DFT results

When LaMg₄Ni₂ (P4₂/mnm) is calculated with r²SCAN, the field gradient Vzz (La) is 9.03 ×10²¹ V/m², the field gradient's asymmetry (La) is 0.31, the quadrupole coupling size (La) is 45.0 MHz, the highest NQR line (La) is 9.55 MHz, the field gradient Vzz (Mg) is -1.39 ×10²¹ V/m² and the field gradient's asymmetry (Mg) is 0.49.
When Y₅Pt₂ (C2/c) is calculated with r²SCAN, the states at Fermi level with spin-orbit coupling is 1.08 per eV per atom and the cohesive energy with spin-orbit coupling is 5.24 eV/atom.